First-principles data

1. clean (001) face of TiSi₂ in the C54 structure, surface Ti atom (bonded to 8 Si, and to N and Zr of the adsorbate; 0.2 Å above the adsorbate-free surface's top heavy atom) beside reacted ZrCp(NMe2)3 (split into C9H17N2Zr (on Si and Ti) and C2H6N (on Ti)), θ = 0.64 nm⁻²: r2SCAN on r2SCAN+rVV10 geometries (remark: the thin slab distorts; the surface is metastable, as it has a lower form; other products may be lower) ground-state Bader charge of Ti 1.44 e, net Bader charge of the core-ionized titanium atom, core-hole charge included 1.02 e
2. bare anatase TiO2(101), surface Ti atom (bonded to 5 O, and to N of the adsorbate; 0.4 Å below the adsorbate-free surface's top heavy atom) beside the adsorbed product of the step SiH3* → SiH2* + H* (earlier: SiH3(NiPr2) dissociates at its bond to NiPr2), coverage 0.86 per nm²: r2SCAN on r2SCAN+rVV10 geometries (remark: the product may have lower forms) ground-state Bader charge of Ti 2.23 e, net Bader charge of the core-ionized titanium atom, core-hole charge included 2.00 e